a-InGaZnO4 at a low density of 5.24 g/cm³, O atom (neighbours Ga at 1.84 Å (which has 3 O), Zn at 1.97 Å (4 O), In at 2.07 Å (5 O); 2.83 Å from the defect) at an O vacancy (charge +1; the missing O was bonded to 1 In, 1 Ga and 1 Zn; nearest metals Ga at 1.6 Å, Zn at 2.4 Å, In at 3.3 Å, Zn at 3.3 Å and Zn at 3.4 Å) by LAK on r2SCAN geometries (remark: not checked against measurements; a learned potential made the glass; this form is never the stable one in HSE06) → isotropic ¹⁷O hyperfine coupling -52.0 MHz, principal ¹⁷O hyperfine value (smallest in size) -39.4 MHz, principal ¹⁷O hyperfine value (middle in size) -40.0 MHz, principal ¹⁷O hyperfine value (largest in size) -76.7 MHz